crystal  space group  system  method  remark  result
TiCo2P2  P-3m1, trigonal  -  r2SCAN  -  ρλ product along [001] 11.29 10⁻¹⁶ Ω m²
CuPN2  I-42d  -2.4% biaxial strain in the (110) plane, other dimensions held  PBEsol  -  εs 10.7
ordered In0.25Ga0.25Al0.5N  I-4, tetragonal  +3% biaxial strain in the (001) plane, other dimensions held  CHGNet 0.3.0 (machine-learned potential)  -  strain-induced change in total energy 23.17 meV/atom; mean in-plane stress σ∥ (positive = tensile) 9.702 GPa
Nb5Mo  Cmmm, orthorhombic  -3.6% uniaxial strain along [010]  PBEsol  -  volume per atom 17.0 Å³ per atom
PSF3  Pmn21, orthorhombic  at 0.5 GPa  rVV10  without LO-TO splitting  maximum zone-center phonon frequency (no LO-TO splitting) 891 cm^-1
Mg4CuSi  I422, tetragonal  -  PBEsol  without LO-TO splitting  maximum zone-center phonon frequency (no LO-TO splitting) 301 cm^-1
AgInSnTe4  I-4, tetragonal  -  optB88-vdW  doubtful: it includes the strain energy of another functional's geometry  formation enthalpy -0.18 eV per atom
PdInSn  P42/mmc, tetragonal  -  HISS  -  density of states within about 0.2 eV of the Fermi energy 0.278 states/eV per atom